Simulation summary

| formula | space group | functional | formation energy from the elements [eV per atom] |
|---|---|---|---|
| P4N6O | Pnnm | r²SCAN | -0.66 |